Computed values

Q: What does r2SCAN meta-GGA give for KNa2Li6Sb3 (space group Immm)?
A: The volume is 21.0 A^3/atom.